Computed values

formula, space group, system, theory, remark, result
tetragonal Pt₂NiPdSi₂, #115, -, HSEsol+SOC, -, density of states within about 0.4 eV of the Fermi level 0.092 states/eV per atom; energy of mixing from PtNiSi and PtPdSi in the P4/nmm structure 17.92 meV/atom
ZrCo2P2, P-3m1, +2% uniaxial strain along [11-20], HSE06, without LO-TO splitting, top optical phonon 425 cm-1
rhombohedral InGa₂AlSb₄, #160, -, PET-MAD-S 1.6 (machine-learned potential), -, lowest optical phonon at the zone centre (negative if imaginary) 34.32 cm⁻¹
trigonal Ti₃STe₅, #156, -, BEEF-vdW, -, theoretical band gap 0.00 eV